First-principles data

With r2SCAN+rVV10, we obtain for a freestanding (100)-oriented ZrO₂ thin film 4 cation layers thick, cut from the ferroelectric orthorhombic Pca2_1 phase (polar axis c, with 2 H2O taken up on each face per 26 Å² cell) (remark: not checked against measurements; sensitive to the arrangement of H; the k-mesh can miss a band edge) an ionisation energy (mean of both faces) of 6.46 eV, a χ (mean of both faces) of 1.82 eV and a calculated VBM–CBM gap (counting any surface states) of 4.64 eV.

Calculations on a free-standing (001) film of 6 cation layers cut from monoclinic (P21/c) Hf0.5Zr0.5O2 (Hf and Zr in alternate planes, with 1 × (O replaced by 2 F) on each face per 27 Å² cell) with one-shot HSE06 on r2SCAN+rVV10 orbitals and geometries (remark: this method missed its lab check; the k-mesh can miss a band edge) yield an ionisation energy I from bulk E_v at the face with higher E_vac of 8.46 eV and an ionization energy from the bulk VBM at the surface with the lower vacuum level of 8.38 eV.

With one-shot HSE06 on r2SCAN+rVV10 orbitals and geometries, we obtain for a free-standing (011) film of 8 cation layers cut from polar orthorhombic (Pca21) HfO2 (polar axis c, with 1 × (O added as a peroxide) on each face per 37 Å² cell) (remark: this method missed its lab check; it may have no barrier to the lower form; only metastable; the k-mesh can miss a band edge) an ionisation energy I from bulk E_v at the surface with positive bound charge of 6.74 eV and an ionisation energy from the bulk band edge (polarisation's negative face) of 7.93 eV.